{"compound": "amorphous In-Zn-O with In:Zn = 1:5", "system": "O atom (bonded to 1 In and 3 Zn; 2.82 Å from the defect) at interstitial H (charge -1; as H on metal; nearest metals Zn at 1.7 Å, Zn at 1.7 Å, In at 2.7 Å, In at 3.0 Å and Zn at 3.0 Å)", "method": "HSE06 on r2SCAN geometries", "remark": "such values missed their lab check; a learned potential made the glass; usually not the lowest form at this charge", "¹⁷O quadrupole coupling C_Q (eQV_zz/h) [MHz]": -2.29}
{"compound": "gas-phase dissociative electron attachment e⁻ + SeMe → Se⁻ + CH3", "method": "B2GP-PLYP-D3(BJ)//ωB97X-D3(BJ)", "remark": "not checked against measurements", "0 K thermochemical threshold energy [eV]": 0.67}
{"compound": "AlMe2Cl adsorbed on bare α-Al2O3(1-102)", "system": "associative (non-dissociative) adsorption at 0.82 nm⁻²", "method": "r2SCAN+rVV10", "deformation energy of the substrate [eV]": 1.46, "adsorbate preparation energy [eV]": 2.06, "interaction energy of the deformed adsorbate and surface [eV]": -6.60, "adsorption energy contribution from nonlocal vdW correlation [eV]": -0.47}
{"compound": "the reaction MoOCl4* → MoOCl3* + Cl* on Mo(110) precovered with 5.3 Cl per nm²", "system": "1.12 nm² cell", "method": "r2SCAN+rVV10//rev-vdW-DF2", "remark": "this method puts whole depositions too far uphill; the layer rearranges into a higher form than its reference, and a lower one may exist; it may split as it lands", "reaction energy E_rxn, non-interacting separate adsorbates [eV]": -0.52}
{"compound": "[Cu(CH₄N₂O)(H₂O)₂]⁺(aq)", "system": "distorted T-shaped, singlet, ligand bound by 1 carbonyl O; ligand, in any protonation state: urea", "method": "ωB97M-V/SMD//B3LYP-D4 with no outer waters", "IAO charge on Cu [e]": 0.74, "intrinsic atomic orbital charge on the urea ligand [e]": 0.09, "average H2O ligand charge (IAO) [e]": 0.08, "IAO charge on the most positive H [e]": 0.442}
{"compound": "CsCl-type RuAl Σ3 (111)[11̄0] symmetric tilt boundary with Mn replacing Ru", "system": "boundary loaded with 1.62 solute atoms per nm²", "method": "RPBE", "remark": "not checked against measurements", "energy of segregation from the same kind of site in bulk RuAl to the most stable site (negative if bound) [eV]": -0.17}
{"compound": "amorphous HfO2 with 6.7 OH per nm²", "system": "dichlorobis(cyclopentadienyl)hafnium adsorbed on a full inhibitor layer of bis(dimethylamino)dimethylsilane (bound by SiMe2(NMe2)2 + H* → SiC4H12N* + C2H7N; 1.7 per nm²), 1.19 nm² cell, gas at 10 Pa", "method": "transition-state theory on rev-vdW-DF2//r2SCAN+rVV10", "remark": "not checked against measurements; one patch of a glass that a learned potential made; with estimated vibrations", "log10(equilibrium coverage) of the molecularly adsorbed species at 250 °C, as a fraction of sites and with reactions neglected": -8.8}
{"compound": "the gas-phase reaction SnMe3(SiMe3) → SnMe3 + SiMe3", "method": "ωB97M(2)//PBE0-D3(BJ)", "DH_298 (bond dissociation enthalpy) [kJ/mol]": 288.6}
{"compound": "clean tungsten (110) surface", "system": "ordered monolayer of the carboxylic acid C7H6O2 (R-COOH → RCOO* + ½ H2, R = phenyl), 3.54 molecules/nm², 1 per cell", "method": "rev-vdW-DF2", "remark": "this kind of calculation missed its lab check; such tilts were far too large; a carboxylate has bent over, and binds through its carbon too", "tilt angle of the tails relative to the surface normal [degrees]": 33}
{"compound": "the aqueous cleavage of the Si-O bond of Si(OSiH3)2(CH3)-OSiH3 (a cluster model of a low-k organosilicate) by water (helped by F⁻)", "system": "3 further explicit waters, etchant at 1 mol/L, associative path", "method": "LC-ωPBE-D3(BJ)/SMD//B3LYP-D4", "remark": "this method missed its lab check", "Δ‡G at 25 °C (greatest increase from the reactants or any preceding local minimum) [kJ/mol]": 109.9, "log₁₀(k_TST/s⁻¹) per bond (25 °C, [etchant] = 1 M)": -6.5}
{"compound": "an adlayer of (CH3)3CN on Si-terminated Mo3Si(110)", "system": "2.03 nm² cell", "method": "RPBE//rev-vdW-DF2", "remark": "not checked against measurements", "average formation energy per adsorbate at a coverage of 0.5 nm⁻², relative to gas-phase CH₄, NH₃ and H₂ [eV]": 3.59, "average formation energy per adsorbate at a coverage of 1.0 nm⁻², relative to gas-phase CH₄, NH₃ and H₂ [eV]": 3.60, "average formation energy per adsorbate at a coverage of 1.5 nm⁻², relative to gas-phase CH₄, NH₃ and H₂ [eV]": 3.62, "average formation energy per adsorbate at a coverage of 2.0 nm⁻², relative to gas-phase CH₄, NH₃ and H₂ [eV]": 3.65, "average formation energy per adsorbate at a coverage of 2.5 nm⁻², relative to gas-phase CH₄, NH₃ and H₂ [eV]": 3.88, "average formation energy per adsorbate at a coverage of 3.0 nm⁻², relative to gas-phase CH₄, NH₃ and H₂ [eV]": 4.07}
{"compound": "reaction CN* → C* + N* on Al-terminated θ-CuAl2(001)", "method": "optB88-vdW//rev-vdW-DF2", "remark": "the same calculation in rev-vdW-DF2 missed its lab check; the surface itself rearranges", "activation energy from the adsorbed reactant [eV]": 1.41}